crystal	symmetry	system	functional	remark	result
Cd3 Hg1 O4	Pmn2_1	(1 1 0) facet, 9.6 Å film	HISS	-	calculated band gap Eg 2.11 eV
Ru1 Sc5	P-1	-	GGA-PBEsol	-	B0 68 GPa
Nb2 Pd1 Se6	C2/m	-	rev-vdW-DF2	-	D(E) averaged from about 0.4 eV below to about 0.4 eV above EF 0.234 states/eV per atom
Ga1 Mn1 Ni1 Rh1	F-43m	-	HSE06	-	D(E) averaged from about 0.2 eV below to about 0.2 eV above EF 0.188 states/eV per atom; spin polarization ratio near the Fermi energy 56.34 %; highest spin moment of any atom 4.084 μB
HfTiMoCu	P4mm	(110) surface, 9.1 Å film	r²SCAN	-	mean distance to the closest neighbouring atom 2.618 angstrom; film thickness t from the outermost nuclear positions 6.985 angstrom; minimum atomic pair distance r_min 2.553 angstrom
Co1 La1 N3	C2/m	(0 1 0) facet, 4.0 Å film	r²SCAN+rVV10	-	VBM depth below vacuum 3.13 eV
As1 Ba2 Ge1 Pd6	R-3m	(11-20) facet, 6.7 Å film	GGA-PBEsol	-	D(E) averaged from about 0.2 eV below to about 0.2 eV above EF 0.487 states/eV per atom
UNi4Zn	F-43m	Al substituting for Ni, 1 in 16	MACE-MPA-0 (machine-learned potential)	-	substitutional energy -0.08 eV
Au2 Ga1 La1 Si1	P4/nmm	-	BLYP	-	calculated band gap Eg 0.00 eV
Na2 Se4 Si1 Zn1	I-4	(1 0 0) facet, 10.0 Å film	LDA	-	conduction band minimum below the vacuum level 3.60 eV
LiTaO3	Cmcm	(010) surface, 11.3 Å film	GGA-PBEsol	-	mean distance to the closest neighbouring atom 1.875 angstrom; film thickness t from the outermost nuclear positions 9.777 angstrom; minimum atomic pair distance r_min 1.784 angstrom
S3 Se5 Ta2 W2	P3m1	-	r²SCAN-L	-	D(E) averaged from about 0.4 eV below to about 0.4 eV above EF 0.343 states/eV per atom
TaRhCoZn	I-4m2	neutral Co-on-Rh antisite, 32-atom cell, from the pure elements	MACE-MPA-0 (machine-learned potential)	-	formation energy 0.74 eV
Ag12 Ga3 Sn1	P4/mmm	neutral antisite Ag on the Ga sublattice (site 1 of 2), 32-atom cell, from the pure elements	GGA-PBEsol	doubtful	formation energy -0.01 eV
Mg1 Rh1 Ru1 Si1	F-43m	Ge substituting for Si, 1 in 8	r²SCAN	-	a-axis lattice constant 5.953 angstrom; mean dopant–neighbour distance over the 8 closest atoms 2.602 angstrom; volume change per atom 0.631 %
GdAlO3 perovskite	-	(1 0 0) facet, 10.6 Å film	r²SCAN	-	conduction band minimum below the vacuum level 2.53 eV
Cu1 Hg2 In1 Se4	Cm	(0 1 0) facet, 6.3 Å film	PBEsol+D3	-	VBM depth below vacuum 4.84 eV
MnSe2O5	C2/c	neutral Mn vacancy, 32-atom cell	r²SCAN	-	net μ_spin per cell 13 μB; highest spin moment of any atom 4.316 μB
TiPtCuAl	F-43m	neutral Al-on-Pt antisite, 32-atom cell	r²SCAN	-	average displacement of first-nearest-neighbor atoms away from the defect site 0.051 angstrom; maximum host-atom displacement 0.134 angstrom
Ba2 Ge1 Pt6 Sn1	C2/m	neutral vacant Ba site, 30-atom cell	HSE06	-	D(E) averaged from about 0.4 eV below to about 0.4 eV above EF 0.246 states/eV per atom
As2 Ba1 Ir2	I4/mmm	(1 0 0) facet, 4.0 Å film	r²SCAN	-	surface formation energy 0.95 J/m²
Ga5 Ir6 Ni1	Immm	(0 0 1) facet, 19.1 Å film	GGA-PBEsol	-	surface formation energy 1.56 J/m²
Cs1 I3 V1	P6_3/mmc	-	mBEEF	not the ground state	magnetization M 0.60 μB/atom
Hf2 Se10 Ti2 V1	C2/m	-	HSE06+D3(BJ)	-	calculated band gap Eg 0.00 eV
K2NbSnO6	Fm-3m	Pb substituting for Sn, 1 in 4	r²SCAN+SOC	-	D(E) averaged from about 0.4 eV below to about 0.4 eV above EF 0.518 states/eV per atom
Al3 Ga1 In1 Sb5	Cm	(0 1 0) facet, 8.8 Å film	r²SCAN	-	conduction band minimum below the vacuum level 3.97 eV
N2 P1 Sn1 Ti4	P-6m2	-	rev-vdW-DF2	-	D(E) averaged from about 0.2 eV below to about 0.2 eV above EF 0.549 states/eV per atom
BaIr	P63/mmc	(11-20) surface, 10.9 Å film	HSE06	-	D(E) averaged from about 0.2 eV below to about 0.2 eV above EF 0.843 states/eV per atom
Mg2 S5 Zn3	Imm2	(1 0 0) facet, 7.7 Å film	LDA	-	conduction band minimum below the vacuum level 3.67 eV
Li1 O4 Rb1 W1	I-4	-	HSE06	-	calculated min. direct gap 6.369 eV
Al1 Ba2 Li1 S4	P2_1/m	-	r²SCAN	-	cell volume per atom 25.0 Å³ per atom
MgCdZn2Te4	Amm2	Hg substituting for Zn, 1 in 8	PET-OMat-S (machine-learned potential)	-	substitutional energy 0.64 eV